DFT results

[DFT (PBEsol)] BGaTa₄(110) surface (P4/mcc), 8.5 Å film: work function = 4.13 eV
[DFT (r2SCAN)] AlCu₂Ni(100) surface (I4/mmm), 3.5 Å film: work function = 4.46 eV